With ωB97M-V/SMD//B3LYP-D4, we obtain for the first transition state in the aqueous cleavage of the Si-C bond of SiF3-C2H5 (a cluster model of a low-k film, as made or after a plasma) by OH⁻ (3 further explicit waters, etchant at 1 mol/L, associative path; at this point: Si-O forms and H transfer) a Si-C WBO (bond to leaving group) of 0.82, a charge of the central Si in Knizia's intrinsic atomic orbital scheme of 2.00 e, an IAO partial charge of the leaving carbon atom of -0.76 e and a WBI of the forming Si–O bond of 0.06. Calculations on the first transition state in the aqueous cleavage of the Si-C bond of SiF3-CH3 (a cluster model of a low-k organosilicate) by water (1 further explicit water, in pure water, associative path; at this point: Si-O forms) with ωB97M-V/SMD//B3LYP-D4 (remark: a structure keeps a stray imaginary mode) yield a Si-C WBO (bond to leaving group) of 0.83, a charge of the central Si in Knizia's intrinsic atomic orbital scheme of 1.97 e, an IAO partial charge of the leaving carbon atom of -0.94 e and a WBI of the forming Si–O bond of 0.22.